Simulation summary

Formula  Space group  Theory  Interband ε2 (0.5 eV)  Interband ε2 (0.75 eV)  Interband ε2 (1 eV)  Interband ε2 (1.25 eV)  Interband ε2 (1.5 eV)  Interband ε2 (2 eV)
Ti2Au8Zn  No. 12  DFT (r2SCAN)  59  41  33  30  25  20